Simulation summary

C1 Hf1 In1 Sc2 [#123], +1% axial strain in the [110] direction; DFT-HSE06; near-Fermi-level density of states (DOS, window half-width ≈ 0.2 eV): 0.326 states/eV per atom; strain-induced change in total energy: 1.256 meV atom⁻¹; uniaxial stress (tension positive): 2.159 GPa
La1 Zn1 [#74]; SCAN+rVV10; near-Fermi-level density of states (DOS, window half-width ≈ 0.2 eV): 0.821 states/eV per atom; mean carrier speed at the Fermi energy: 4.001 10⁵ m/s
PdAlSb [F-43m], on the lattice of NiAlSb; optPBE-vdW; lowest zone-centre optic mode frequency (negative when imaginary): 205.4 cm⁻¹
Hg2Mg4S3Se3 [P3m1]; DFT-HSE06; calculated electronic band gap: 1.8 eV